First-principles data

1. Sc–N bond cleavage in Sc(OH)2(H2O)-NHSc(OH)2(H2O) (a cluster model of ScN) by H3PO4 in aqueous solution, pathway with the entering group first bound to the metal, at 1 M etchant with 3 more explicit waters: PBE0-D3(BJ)/SMD//B3LYP-D4 (remark: this method missed its lab check; the metal has fewer neighbors than in many solids, so may react far more easily than its film; the metal may hold too few waters; ωB97M-V's barriers on metals are below measured ones; forms with a further bridge, which can be much lower, were left out) Gibbs free energy barrier at 25 °C (largest rise from the reactants or any preceding minimum, including off-path minima) 63.3 kJ mol⁻¹, log10(k_Eyring/s⁻¹) per bond at 25 °C with 1 mol/L etchant 1.7
2. aqueous-phase oxidation of Si(OH)F-Si at its Si-Si bond (edge site, H-passivated Si10 cluster, (100) model) by H2O2 with HCl, multi-step oxidation pathway, 3 extra explicit waters, 1 mol L⁻¹ pre-associated etchant: ωB97M-V/C-PCM//B3LYP-D4 (remark: this method missed its lab check) Δ‡G at 25 °C (greatest increase from the reactants or any preceding local minimum) 68.5 kJ mol⁻¹, lg(k/s⁻¹) per bond from Eyring theory at 25 °C and c(preassociated etchant) = 1 mol/L 0.8
3. Sc-O bond breaking by HF2⁻(aq) in Sc2O3 modeled as a ScCl2(H2O)-OSc(OH)2(H2O) cluster, pathway with the entering group first bound to the metal, at 1 M etchant with 3 more explicit waters: ωB97M-V/C-PCM//B3LYP-D4 (remark: this method missed its lab check; the metal has fewer neighbors than in many solids, so may react far more easily than its film; the metal may hold too few waters; ωB97M-V's barriers on metals are below measured ones; forms with a further bridge, which can be much lower, were left out) Δ‡G at 25 °C (greatest increase from the reactants or any preceding local minimum) 66.8 kJ mol⁻¹, log10(k_Eyring/s⁻¹) per bond at 25 °C with 1 mol/L etchant 1.1
4. reaction in which H2O2 oxidizes the Si-Si bond of the silicon model cluster SiH2(SiH3)-SiH3 in water, 1 M etchant, +4 explicit H2O, multi-step oxidation: ωB97M-V/SMD//B3LYP-D4 (remark: this method missed its lab check) Δ‡G at 25 °C (greatest increase from the reactants or any preceding local minimum) 118.6 kJ mol⁻¹, log10(k_Eyring/s⁻¹) per bond at 25 °C with 1 mol/L etchant -8.0, base-10 logarithm of the second-order rate constant per bond in L/(mol·s) from the Eyring equation at 25 °C and infinite dilution -8.0
5. breaking of the Si–O bond in the SiO2 model compound Si(OSiH3)3-OSiH3 by HF combined with H3PO4 under aqueous conditions, 3 additional explicit water molecules, 1 M preassociated etchant, associative pathway: PBE0-D3(BJ)/SMD//B3LYP-D4 (remark: this method missed its lab check) Δ‡G at 25 °C (greatest increase from the reactants or any preceding local minimum) 75.6 kJ mol⁻¹, lg(k/s⁻¹) per bond from Eyring theory at 25 °C and c(preassociated etchant) = 1 mol/L -0.5
6. wet-etch step in which aqueous F⁻ breaks the W-O bond of the WO3 cluster model WO2(OH)-OWO2OH, etchant at 1 mol/L, no additional explicit waters, path with prior binding of the new group to the metal: PBE0-D3(BJ)/SMD//B3LYP-D4 (remark: this method missed its lab check; the metal has fewer neighbors than in many solids, so may react far more easily than its film; the metal may hold too few waters; with so few waters the barrier may be far off; ωB97M-V's barriers on metals are below measured ones; forms with a further bridge, which can be much lower, were left out) Δ‡G at 25 °C (greatest increase from the reactants or any preceding local minimum) 26.0 kJ mol⁻¹, log10(k_Eyring/s⁻¹) per bond at 25 °C with 1 mol/L etchant 8.2
7. oxidation of the Ge–Si bond in the SiGe cluster model GeH(GeH3)(SiH3)-SiH3 by H2O2 in aqueous solution, +3 explicit H₂O, c(etchant) = 1 mol/L, stepwise oxidation, alternative to the most favorable path found: ωB97M-V/C-PCM//B3LYP-D4 (remark: this method missed its lab check; ωB97M-V's barriers for Ge and SiGe are far above those from measured etch rates) Δ‡G at 25 °C (greatest increase from the reactants or any preceding local minimum) 148.5 kJ mol⁻¹
8. aqueous HF-mediated cleavage of Si-O in SiF3-OAl(OH)3⁻, a cluster mimicking Al silicate, plus 3 explicit H2O, etchant conc. 1 M, proceeding associatively: LC-ωPBE-D3(BJ)/SMD//B3LYP-D4 (remark: this method missed its lab check; the metal has fewer neighbors than in many solids, so may react far more easily than its film; the metal may hold too few waters; forms with a further bridge, which can be much lower, were left out) Δ‡G at 25 °C (greatest increase from the reactants or any preceding local minimum) 35.6 kJ mol⁻¹, log10(k_Eyring/s⁻¹) per bond at 25 °C with 1 mol/L etchant 6.6
9. the aqueous oxidation of the In-As bond of In(OH)2(H2O)-AsH2 (a cluster model of InAs) by H2O2 with H3O⁺, 3 further explicit waters, etchant at 1 mol/L, its parts already together, an alternative to the lowest path found, multistep oxidation: r2SCAN-D4/SMD//B3LYP-D4 (remark: this method missed its lab check; the vibrations don't confirm a saddle; the metal has fewer neighbors than in many solids, so may react far more easily than its film; the metal may hold too few waters; ωB97M-V's barriers on metals are below measured ones) Δ‡G at 25 °C (greatest increase from the reactants or any preceding local minimum) 58.7 kJ mol⁻¹
10. aqueous SiF2O(SiH2O) + H3PO4 ring-opening reaction (Si–O scission at SiF2-O, cluster model of strained SiO2), 3 extra explicit H2O, [etchant] = 1 M, associative alternative to the lowest pathway found: ωB97M-V/SMD//B3LYP-D4 (remark: this method missed its lab check; rough, as a constrained structure stands in for a saddle) Δ‡G at 25 °C (greatest increase from the reactants or any preceding local minimum) 34.2 kJ mol⁻¹
11. Si–Si bond cleavage by water in the Si cluster model SiF3-SiH2OH in the aqueous phase, 3 additional explicit water molecules, pure water, associative mechanism: LC-ωPBE-D3(BJ)/SMD//B3LYP-D4 (remark: this method missed its lab check) Δ‡G at 25 °C (greatest increase from the reactants or any preceding local minimum) 106.5 kJ mol⁻¹, base-10 logarithm of the per-bond Eyring rate (s⁻¹) in neat water at 25 °C -5.9
12. wet-chemical oxidation of the Si-Si bond in the native-oxide-on-silicon model cluster SiH(OSiH3)2-SiH3 by aqueous H2O2 containing HCl, +3 explicit H2O, [etchant] = 1 mol/L, preassociated, alternative to the lowest path, stepwise oxidation: LC-ωPBE-D3(BJ)/SMD//B3LYP-D4 (remark: this method missed its lab check) Δ‡G at 25 °C (greatest increase from the reactants or any preceding local minimum) 143.7 kJ mol⁻¹
13. Si–N bond-breaking reaction with two HF in aqueous etching of SiCN, modeled by the Si(CH3)(NH2)2-NHSiH3 cluster, 3 additional explicit water molecules, 1 M preassociated etchant, associative pathway: LC-ωPBE-D3(BJ)/SMD//B3LYP-D4 (remark: this method missed its lab check; probably overstates the barrier, as another protonated group would leave first; ωB97M-V's Si-N barriers are far below those from measured etch rates) Δ‡G at 25 °C (greatest increase from the reactants or any preceding local minimum) 47.1 kJ mol⁻¹, lg(k/s⁻¹) per bond from Eyring theory at 25 °C and c(preassociated etchant) = 1 mol/L 4.5
14. Ge-O bond breaking by OH⁻(aq) in GeO modeled as a Ge(OH)-OGeOH cluster, plus 3 explicit H2O, etchant conc. 1 M, proceeding associatively: PBE0-D3(BJ)/SMD//B3LYP-D4 (remark: this method missed its lab check) Δ‡G at 25 °C (greatest increase from the reactants or any preceding local minimum) 70.0 kJ mol⁻¹, log10(k_Eyring/s⁻¹) per bond at 25 °C with 1 mol/L etchant 0.5
15. the aqueous cleavage of the Si-Si bond of SiF3-SiH2BH3⁻ (a cluster model of boron-doped silicon) by F⁻, 3 further explicit waters, etchant at 1 mol/L, an alternative to the lowest path found, associative path: r2SCAN-D4/SMD//B3LYP-D4 (remark: this method missed its lab check; rough, as a constrained structure stands in for a saddle; continuum solvation is poor at so high a charge) Δ‡G at 25 °C (greatest increase from the reactants or any preceding local minimum) 120.3 kJ mol⁻¹
16. aqueous oxidation of the Si-H bond of Si(OSiH3)2(SiH3)-H (a cluster model of silicon's native oxide) by H2O2 with F⁻, multi-step oxidation pathway, 3 extra explicit waters, 1 mol L⁻¹ pre-associated etchant: PBE0-D3(BJ)/SMD//B3LYP-D4 (remark: this method missed its lab check) Δ‡G at 25 °C (greatest increase from the reactants or any preceding local minimum) 76.1 kJ mol⁻¹, lg(k/s⁻¹) per bond from Eyring theory at 25 °C and c(preassociated etchant) = 1 mol/L -0.5
17. acidic Si–O hydrolysis (cluster: SiF3-OSi(OH)3, model for: SiO2, etchant: aq. H3O⁺), plus 6 explicit H2O, etchant conc. 1 M, proceeding associatively: ωB97M-V/C-PCM//B3LYP-D4 (remark: this method missed its lab check; probably too high, as the hydronium must stay beside the bond) Δ‡G at 25 °C (greatest increase from the reactants or any preceding local minimum) 59.6 kJ mol⁻¹, log10(k_Eyring/s⁻¹) per bond at 25 °C with 1 mol/L etchant 2.4
18. Si(SiH3)3-H + F⁻ (aqueous Si-H cleavage, Si cluster model), 1 explicit waters beyond the reactants, c(etchant) = 1 mol/L, associative: ωB97M-V/SMD//B3LYP-D4 (remark: this method missed its lab check; with so few waters the barrier may be far off) Δ‡G at 25 °C (greatest increase from the reactants or any preceding local minimum) 71.7 kJ mol⁻¹, log10(k_Eyring/s⁻¹) per bond at 25 °C with 1 mol/L etchant 0.2, base-10 logarithm of the second-order rate constant per bond in L/(mol·s) from the Eyring equation at 25 °C and infinite dilution 0.2
19. aqueous cleavage of the Si-Si bond of Si(OH)F-Si on an edge of a ten-atom cage cut from silicon and capped with H, as on a (100) face (a cluster model of silicon) by acid hydrolysis with H3O⁺, microsolvated by 3 extra waters, 1 mol/L etchant, direct reaction without forming an adduct, not the most favorable path found: PBE0-D3(BJ)/SMD//B3LYP-D4 (remark: this method missed its lab check; probably too high, as the hydronium must stay beside the bond) Δ‡G at 25 °C (greatest increase from the reactants or any preceding local minimum) 126.9 kJ mol⁻¹
20. HF cleavage of the Si-O bond in Si(CF3)(OH)2-OSiH3, a cluster model of a low-k film or silane monolayer, in aqueous solution, 3 extra explicit H2O, [etchant] = 1 M, associative alternative to the lowest pathway found: r2SCAN-D4/SMD//B3LYP-D4 (remark: this method missed its lab check) Δ‡G at 25 °C (greatest increase from the reactants or any preceding local minimum) 29.2 kJ mol⁻¹
21. aqueous Hf–N bond cleavage by H2O2 (O–O bond intact) in the HfF3-NHHf(OH)3 cluster model of an oxidized hafnium nitride surface, pathway with the entering group first bound to the metal, at 1 M etchant with 3 more explicit waters: ωB97M-V/SMD//B3LYP-D4 (remark: this method missed its lab check; the metal has fewer neighbors than in many solids, so may react far more easily than its film; the metal may hold too few waters; ωB97M-V's barriers on metals are below measured ones; forms with a further bridge, which can be much lower, were left out) Δ‡G at 25 °C (greatest increase from the reactants or any preceding local minimum) 73.0 kJ mol⁻¹, log10(k_Eyring/s⁻¹) per bond at 25 °C with 1 mol/L etchant 0.0
22. wet-chemical oxidation of the Si-H bond in a Si(SiH3)3-H cluster representing silicon by aqueous HO2⁻, one-step oxidation pathway at c_etchant = 1 M, model with 6 additional explicit H₂O: LC-ωPBE-D3(BJ)/SMD//B3LYP-D4 (remark: this method missed its lab check) Δ‡G at 25 °C (greatest increase from the reactants or any preceding local minimum) 131.9 kJ mol⁻¹, log10(k_Eyring/s⁻¹) per bond at 25 °C with 1 mol/L etchant -10.3
23. aqueous oxidation of the Si-H bond of SiH3-H by H2O2 with F⁻, multi-step oxidation pathway, 3 extra explicit waters, 1 mol L⁻¹ pre-associated etchant: ωB97M-V/SMD//B3LYP-D4 (remark: this method missed its lab check) Δ‡G at 25 °C (greatest increase from the reactants or any preceding local minimum) 123.6 kJ mol⁻¹, lg(k/s⁻¹) per bond from Eyring theory at 25 °C and c(preassociated etchant) = 1 mol/L -8.9
24. wet-etch step in which aqueous H3O⁺ breaks the Si-Br bond of Si(SiH3)3-Br (a model cluster for silicon previously etched with a halogen) by acid hydrolysis, no added explicit waters, c(etchant) = 1 mol dm⁻³, adduct-free direct pathway: PBE0-D3(BJ)/SMD//B3LYP-D4 (remark: this method missed its lab check; with so few waters the barrier may be far off) Δ‡G at 25 °C (greatest increase from the reactants or any preceding local minimum) 195.8 kJ mol⁻¹, log10(k_Eyring/s⁻¹) per bond at 25 °C with 1 mol/L etchant -21.5